Simulation summary

When the point defect Sb_{S} (next to 3 Cr) in WCrS2Se2 (P3m1) (-2% biaxial strain in the (0001) plane, 1/8 doping) is calculated with DFT-LDA (remark: doubtful), the total spin magnetic moment of the cell is 0.093 Bohr magnetons and the largest on-site spin moment is 0.058 Bohr magnetons.

We ran WC on the neutral point defect v_{Cd} in CsYCdSe3 (Cmcm) (36 atoms/cell) (remark: doubtful: the moment doesn't fit the electron count, so bands are partly filled on this k-mesh) and found that its total spin magnetic moment of the cell is 1.699 Bohr magnetons and its largest on-site spin moment is 0.384 Bohr magnetons.

We ran r2SCAN+D3(BJ) on a neutral As vacancy (site 3 of 5) in Ga6PAs5 (P3m1) (36-atom cell) (remark: doubtful) and found that its total spin magnetic moment of the cell is 0.500 Bohr magnetons and its largest on-site spin moment is 0.052 Bohr magnetons.

We ran PBE+D3 on the neutral point defect v_{Zn} in ordered ZnS0.5Te0.5 (P-4m2) (32 atoms/cell) (remark: doubtful: the moment doesn't fit the electron count, so bands are partly filled on this k-mesh) and found that its total spin magnetic moment of the cell is 0.572 Bohr magnetons and its largest on-site spin moment is 0.217 Bohr magnetons.

We ran revTPSS on the point defect Te_{S} (4-fold site) in CuCrS2 (R3m) (on 1 of 14 sublattice sites) and found that its total spin magnetic moment of the cell is 21 Bohr magnetons and its largest on-site spin moment is 2.892 Bohr magnetons.

When the neutral point defect Y_{Nb} in fergusonite YNbO4 (C2/c) (24 atoms/cell) is calculated with optB86b-vdW, the total spin magnetic moment of the cell is 2 Bohr magnetons and the largest on-site spin moment is 0.434 Bohr magnetons.

When a neutral Be-on-As antisite in K2Be2AsP (P-6m2) (24-atom cell) is calculated with GGA-PBE (remark: doubtful), the total spin magnetic moment of the cell is 0.913 Bohr magnetons and the largest on-site spin moment is 0.090 Bohr magnetons.

When a neutral Si vacancy in Ge3Si3N8 (R3) (28-atom cell) is calculated with DFT-LDA, the total spin magnetic moment of the cell is 4 Bohr magnetons and the largest on-site spin moment is 0.259 Bohr magnetons.

We ran DFT-LDA on the neutral point defect v_{In} in ordered InSb0.75As0.25 (P-43m) (32 atoms/cell) (remark: doubtful: the moment doesn't fit the electron count, so bands are partly filled on this k-mesh) and found that its total spin magnetic moment of the cell is 0.802 Bohr magnetons and its largest on-site spin moment is 0.105 Bohr magnetons.

When the neutral point defect Te_{Bi} in a sheet of SrBiTe2F (20 atoms/cell) is calculated with GGA-PBEsol (remark: doubtful), the total spin magnetic moment of the cell is 0.106 Bohr magnetons and the largest on-site spin moment is 0.022 Bohr magnetons.

We ran PBEsol+U on the point defect Sn_{Sc} (site 2 of 2) in Sc2InAlO6 (R3) (on 1 of 8 sublattice sites) and found that its total spin magnetic moment of the cell is 0.924 Bohr magnetons and its largest on-site spin moment is 0.278 Bohr magnetons.

We ran GGA-PBEsol on the neutral point defect v_{Li} in ilmenite-type LiTaO3 (R-3) (40 atoms/cell) and found that its total spin magnetic moment of the cell is 0.999 Bohr magnetons and its largest on-site spin moment is 0.063 Bohr magnetons.

When a neutral Zn vacancy (site 2 of 3) in Mg2Zn3O5 (R3m) (30-atom cell) is calculated with GGA-PBE (remark: doubtful: the moment doesn't fit the electron count, so bands are partly filled on this k-mesh), the total spin magnetic moment of the cell is 1.867 Bohr magnetons and the largest on-site spin moment is 0.340 Bohr magnetons.

When the neutral point defect v_{P} in zinc-blende GaP (F-43m) (32 atoms/cell) is calculated with r2SCAN meta-GGA (remark: doubtful), the total spin magnetic moment of the cell is 0.339 Bohr magnetons and the largest on-site spin moment is 0.019 Bohr magnetons.

When In substituting for Si in 3C-SiC (F-43m) (1 in 16) is calculated with DFT-LDA (remark: doubtful), the total spin magnetic moment of the cell is 0.069 Bohr magnetons and the largest on-site spin moment is 0.009 Bohr magnetons.

We ran GGA-PBE on the point defect S_{N} in Al6C3N2 (R-3m) (on 1 of 6 sublattice sites) (remark: doubtful: the moment doesn't fit the electron count, so bands are partly filled on this k-mesh) and found that its total spin magnetic moment of the cell is 0.630 Bohr magnetons and its largest on-site spin moment is 0.011 Bohr magnetons.

When the point defect Sb_{Te} in HgZnSeTe (P3m1) (on 1 of 9 sublattice sites) is calculated with GGA-PBEsol (remark: doubtful), the total spin magnetic moment of the cell is 0.130 Bohr magnetons and the largest on-site spin moment is 0.016 Bohr magnetons.

When the neutral point defect v_{C} in AgFeC2O6 (R-3) (30 atoms/cell) is calculated with GGA-PBE (remark: not the ground state), the total spin magnetic moment of the cell is 11 Bohr magnetons and the largest on-site spin moment is 2.526 Bohr magnetons.

We ran GGA-PBEsol on the point defect N_{O} in low quartz (SiO2) (on 1 of 18 sublattice sites) and found that its total spin magnetic moment of the cell is 1 Bohr magnetons and its largest on-site spin moment is 0.536 Bohr magnetons.

We ran GGA-PBE on the neutral point defect v_{Zn} (site 3 of 3) in ordered Hg0.5Zn0.5S (P3m1) (36 atoms/cell) (remark: doubtful) and found that its total spin magnetic moment of the cell is 0.220 Bohr magnetons and its largest on-site spin moment is 0.034 Bohr magnetons.

When the point defect Sb_{Si} in ordered Ge0.5Si0.5O2 (I-4) (on 1 of 5 sublattice sites) is calculated with rSCAN, the total spin magnetic moment of the cell is 1 Bohr magnetons and the largest on-site spin moment is 0.189 Bohr magnetons.

We ran GGA-PBE on the neutral point defect As_{Ga} in zinc-blende GaAs (F-43m) (54 atoms/cell) (remark: doubtful) and found that its total spin magnetic moment of the cell is 0.250 Bohr magnetons and its largest on-site spin moment is 0.019 Bohr magnetons.

When the point defect As_{Te} in ordered MgSe0.5Te0.5 (Pmn2_1) (on 1 of 8 sublattice sites) is calculated with r2SCAN meta-GGA, the total spin magnetic moment of the cell is 0.999 Bohr magnetons and the largest on-site spin moment is 0.297 Bohr magnetons.

When I substituting for Se (site 6 of 6) in WMoSe3Te (P3m1) (16.7% I) is calculated with r2SCAN meta-GGA (remark: doubtful), the total spin magnetic moment of the cell is 0.208 Bohr magnetons and the largest on-site spin moment is 0.125 Bohr magnetons.